Simulation summary

formula, symmetry, case, observed, functional, remark, result
orthorhombic CaLaAgTe3, "Cmcm, No. 63", -, -, PBEsol, -, ΔEf -1.20 eV per atom
monoclinic In3Al4P2As5, "Cm, No. 8", -, -, HSE06, -, Debye temperature from elastic constants 344.2 K
rhombohedral Ir2Co5, "R-3m, No. 166", -, -, MACE-MPA-0 (machine-learned potential), -, G_Hill 128.5 GPa; VRH Young's modulus 328.3 GPa; elastic tensor component C11 473.2 GPa; elastic tensor component C12 171.2 GPa; elastic tensor component C13 125.4 GPa; elastic tensor component C33 425.5 GPa
trigonal In3Al3P4As2, "P3m1, No. 156", "sulfur at the phosphorus position (site 4 of 4), 1 out of 12", -, HSE06, doubtful: it includes the strain energy of another functional's geometry, ΔE_sub 0.64 eV
LiSrAs, Pnma, -, -, HSE06, -, ΔEf -1.15 eV per atom
hexagonal Ti6CSb2, "P-62m, No. 189", -, -, r2SCAN, -, cell parameter a 6.985 Å; cell length c 3.440 Å
tetragonal VN, "I41md, No. 109", "(110) face, 6.6 Å thick film", -, PBEsol, -, conduction band minimum below the vacuum level 3.14 eV
tetragonal MgAg2TiS4, "I-4, No. 82", "(100) face, 11.3 Å thick film", -, PBEsol, -, conduction band minimum below the vacuum level 4.94 eV
Ni4Zn, R-3m, "(10-11) surface, 4.3 Å film", -, HISS, doubtful: it includes the strain energy of another functional's geometry, γ_surf 1.27 J/m^2
tetragonal Fr2PoCl4Br2, "I4/mmm, No. 139", -, -, r2SCAN, -, electron band mass 0.62 m_e
orthorhombic Pd2AuCu4, "Cmcm, No. 63", -, -, LDA, -, N(E) within ~0.4 eV of EF 0.323 states/eV per atom
rhombohedral Li4CdP2, "R-3m, No. 166", "neutral phosphorus-on-cadmium antisite defect, pure-element reservoirs, 28-atom supercell", -, PET-OMat-S+D3(BJ) (machine-learned potential), -, defect formation enthalpy ΔHf 0.39 eV
trigonal Ca2MgS3, "P-3m1, No. 164", "(11-20) face, 9.7 Å thick film", -, r2SCAN+rVV10, -, "calculated direct gap Eg,dir 2.498 eV"
tetragonal Ti2Mn2IrCoGe2, "P-4m2, No. 115", "iron at the cobalt position, 1 out of 4", -, r2SCAN, -, N(E) within ~0.4 eV of EF 0.475 states/eV per atom
trigonal SnBr2, "P-3m1, No. 164", "2D sheet, 1-layer", -, LDA, -, VBM depth below vacuum 6.68 eV
rhombohedral MnO, "R-3m, No. 166", "(0001) biaxial strain, ε∥ = -3.6%", "unstrained MnO (NaCl type, rhombohedrally distorted, R-3m): ordered moment = 4.7 μB (for Mn)", AM05+U, -, maximum local spin moment 4.583 μ_B
orthorhombic YSi2, "Fddd, No. 70", -, -, r2SCAN, -, N(E) within ~0.4 eV of EF 0.380 states/eV per atom
monoclinic NaZr2TiF11, "C2/m, No. 12", "oxygen at the fluorine position (site 1 of 5), 1 out of 22", -, r2SCAN, -, cell parameter a 9.150 Å; length of lattice vector b 6.822 Å; cell length c 7.685 Å; mean dopant–neighbour distance over the 2 closest atoms 1.935 Å; ΔV/V (per-atom volumes) -1.899 %
tetragonal La3ScSn12, "P4/mmm, No. 123", "neutral vacant tin site (site 5 of 5), pure-element reservoirs, 32-atom supercell", -, r2SCAN+SOC, doubtful: it includes the strain energy of another functional's geometry, defect formation enthalpy ΔHf 0.26 eV
monoclinic ScHf5N6, "C2/m, No. 12", "neutral scandium-on-hafnium antisite defect (site 1 of 3), simulation box of 36 atoms", -, r2SCAN+rVV10, -, N(E) within ~0.4 eV of EF 0.275 states/eV per atom
Mn2CoS5O, Cm, -, -, HSE06, -, N(E) within ~0.4 eV of EF 0.223 states/eV per atom; spin polarization around the Fermi energy 45.05 %; maximum local spin moment 3.295 μ_B
triclinic TiMo3Se3Te5, "P1, No. 1", "sulfur at the selenium position (next to 1 Mo and 2 Ti), 1 out of 6", -, HSEsol, "doubtful: the average over energy may be far from the value at the Fermi level itself, and can even change the other way", N(E) within ~0.4 eV of EF 0.296 states/eV per atom
hexagonal WCoGe, "P-62m, No. 189", "(10-10) face, 15.6 Å thick film", -, r2SCAN, -, average nearest-neighbor distance ⟨dNN⟩ 2.400 Å; film thickness (nucleus to nucleus) 14.72 Å; minimum interatomic distance 2.277 Å
Ru2Ir2Co, R3m, "(11-20) surface, 6.7 Å film", -, r2SCAN, doubtful, N(E) within ~0.2 eV of EF 1.116 states/eV per atom; spin polarization around the Fermi energy -8.75 %; maximum local spin moment 2.096 μ_B